gallium aluminum nitride (GaAlN₂) (R-3m)
functional: DFT (PBEsol)
energy of formation: -0.76 eV per atom

rhombohedral double perovskite Ba₂BiTaO₆
functional: DFT-LDA
energy of formation: -2.98 eV per atom

NbWMo2 (Fm-3m)
functional: DFT (r2SCAN)
energy of formation: -0.11 eV per atom

Nb₂AlC MAX phase
functional: DFT (PBE)
energy of formation: -0.60 eV per atom

NiCl (Fm-3m)
functional: DFT (PBEsol)
energy of formation: 0.01 eV per atom

rubidium niobium oxide (Rb₃NbO₈) (I-42m)
functional: DFT (PBEsol)
energy of formation: -1.50 eV per atom

WSi (Pm-3m)
functional: optB88-vdW
energy of formation: 0.32 eV per atom

otavite (cadmium carbonate)
functional: DFT (r2SCAN)
remark: doubtful: it includes the strain energy of another functional's geometry
energy of formation: -1.51 eV per atom
measured: formation enthalpy = -751 kJ/mol (298 K)

calcium aluminum carbide (CaAl₂C₂) (P-3m1)
functional: DFT (PBE)
remark: doubtful: it includes the strain energy of another functional's geometry
energy of formation: -0.25 eV per atom